| formula | space group | case | functional | computed max. energy gap near EF [eV] | computed highest occupied to lowest unoccupied eigenvalue gap [eV] |
|---|---|---|---|---|---|
| KLa2TaO6 | R3 | Cs_K center, substitution level 1/4 | hybrid DFT (HSE06) | 5.186 | 5.186 |
| ordered Ge0.2Si0.8C | C2 | Sn_Ge center, substitution level 1/4 | hybrid DFT (HSE06) | 1.486 | 1.486 |
| Sc2In2GaN5 | Immm | - | vdW-DF3-opt1 | 0.832 | 0.832 |
| RbNaCuP | P21/m | neutral Rb_Na center, simulation box of 32 atoms | DFT (LDA) | 0.798 | 0.798 |